Simulation summary

Formula	System	Method	Remark	Result
N_O defect in a-In-Ga-Zn-O with a cation ratio of In:Ga:Zn = 2:2:1	at EF = E_CBM, against ½N2 and ½O2	DD-PBE0	a learned potential made the glass; not checked against measurements, and a related check on crystals missed	formation energy spread (1σ) over sites at charge +1 0.41 eV; formation energy spread (1σ) over sites at charge -1 0.32 eV
F solute at the Σ5 (310)[001] STGB in bcc W	interstitial, 1.26 solute atoms/nm²	PBEsol + Landauer transport	the same calculation in r2SCAN missed its lab check on pure metals' clean boundaries; may not be converged	added area-specific resistance vs. the undoped boundary 0.1 fΩ m²; resistance–area product (RA) 1.13 fΩ m²; mean electron reflection probability 51.8 %; areal Landauer conductance 0.4585 ×10¹⁵ S/m²
Si-site C complexed with H in the vicinity of the interface between SiO2 and basal-plane 4H-SiC	at a depth of 3.2 Å in 4H-SiC, measured from interface 1 between its Si face (0001) and SiO2	HISS	one site in one model; shallow levels aren't counted; the passivant doesn't stay bonded at the defect	q(EF = E_VBM), 4H-SiC 1 e; stable defect charge in the n-type limit (EF = E_CBM) of 4H-SiC -1 e
an O vacancy with added 2 F near the interface of Al2O3 on GaN(0001)	0.8 Å into the amorphous Al2O3 from interface 1, the Ga face, (0001), of GaN against Al2O3	r²SCAN	one site in one model; shallow levels aren't counted	lowest-energy charge state over the entire GaN bandgap 0.00 e